Computed values

intermetallic Co2Cu5Al [R-3m, rhombohedral]; DFT (PBEsol); formation enthalpy: 0.08 eV/atom
δ-Pd2Al3 [P-3m1, trigonal]; MACE-MPA-0 (machine-learned potential); formation enthalpy: -0.75 eV/atom
La2BiSn3O6Br3 [Cm, monoclinic]; MACE-MPA-0 (machine-learned potential); formation enthalpy: -2.08 eV/atom
potassium mercury aluminum sulfide KHg2AlS4 [I222, orthorhombic]; DFT (PBEsol); formation enthalpy: -0.74 eV/atom
nickel platinum fluoride Ni2PtF8 [C2/m, monoclinic]; r2SCAN+rVV10 (remark: not the ground state); formation enthalpy: -1.90 eV/atom
BeZn3SeTe3 [Cm, monoclinic]; PET-OMAD-S (machine-learned potential); formation enthalpy: -0.43 eV/atom
AuAlTe2 [I-42d]; HSE06 hybrid DFT; formation enthalpy: -0.41 eV/atom
Sc2MoGa5 [I4mm]; r2SCAN+SOC (remark: doubtful: it includes the strain energy of another functional's geometry); formation enthalpy: -0.44 eV/atom